First-principles data

## Cr5B3 (space group I4/mcm)
AM05 results
electronic density of states near the Fermi level (within about 0.4 eV): 0.823 states/eV per atom